Calculated properties

When Cd3PbSeTe3 (Pmm2, no. 25) (+0.5% biaxial strain in the (001) plane) is calculated with GGA-PBEsol, the E(ε) − E(0) is 0.116 meV per atom and the mean biaxial stress (tension positive) is 0.144 GPa.

When Mo3Cr4 (C2/m, no. 12) (+2.25% biaxial strain in the (001) plane, other dimensions held) is calculated with PET-OMat-S (machine-learned potential), the E(ε) − E(0) is 21.55 meV per atom and the mean biaxial stress (tension positive) is 10.89 GPa.

When ordered Hf0.5Ti0.5GeO4 (I-4, no. 82) (+0.8% biaxial strain in the (001) plane) is calculated with rSCAN, the E(ε) − E(0) is 1.885 meV per atom and the mean biaxial stress (tension positive) is 4.107 GPa.

When 4H-SiC (P63mc) (+2.4% shear strain between [1-100] and [0001]) is calculated with MACE-MPA-0 (machine-learned potential), the E(ε) − E(0) is 2.569 meV per atom and the stress in shear is 3.244 GPa.

When ordered GeSe0.25Te0.75 (Cm, no. 8) (+3.6% shear strain between [010] and [001]) is calculated with r²SCAN, the E(ε) − E(0) is 5.004 meV per atom and the stress in shear is 1.645 GPa.

We ran PET-OMAD-S (machine-learned potential) on Ta3Cr5 (Cmmm) (+1.5% uniaxial strain along [010]) and found that its E(ε) − E(0) is 1.504 meV per atom and its uniaxial tensile stress (negative in compression) is 2.348 GPa.

When cubic cadmium monosulfide (F-43m, no. 216) (+1% uniaxial strain along [110]) is calculated with Stillinger-Weber (force field), the E(ε) − E(0) is 0.799 meV per atom and the uniaxial tensile stress (negative in compression) is 1.027 GPa.

We ran PET-OMat-S (machine-learned potential) on gadolinium orthoniobate (C2/c, no. 15) (+2% uniaxial strain along [010]) and found that its E(ε) − E(0) is 2.515 meV per atom and its uniaxial tensile stress (negative in compression) is 2.933 GPa.

We ran MACE-MPA-0 (machine-learned potential) on ordered NiAl0.5In0.5 (Pmma, no. 51) (+3.6% shear strain between [010] and [100]) and found that its E(ε) − E(0) is 2.654 meV per atom and its stress in shear is 1.479 GPa.

When Pb4SnSe5 (R-3m, no. 166) (-2.4% uniaxial strain along [1-100]) is calculated with PET-MAD-S 1.6 (machine-learned potential), the E(ε) − E(0) is 2.402 meV per atom and the uniaxial tensile stress (negative in compression) is -1.054 GPa.

We ran SevenNet-l3i5 (machine-learned potential) on Ag4Al3GaTe8 (Cm) (-4.5% uniaxial strain along [001]) and found that its E(ε) − E(0) is 7.303 meV per atom and its uniaxial tensile stress (negative in compression) is -1.641 GPa.

We ran TPSS on RuTiHf2 (P4/mmm, no. 123) (+1.5% biaxial strain in the (001) plane) (remark: doubtful) and found that its E(ε) − E(0) is 5.041 meV per atom.